First-principles data

With r2SCAN+SOC, we obtain for a Ge-for-Al substitution in cubic antiperovskite La3AlN (1 in 8) a N(E) within ~0.4 eV of EF of 0.505 states/eV per atom.